Simulation summary

Q: What does HSE12s give for the (100) surface of YAl3O6 [C2/c] (9.6 Å film) (remark: doubtful: it includes the strain energy of another functional's geometry)?
A: The surface energy is 2.07 J/m2.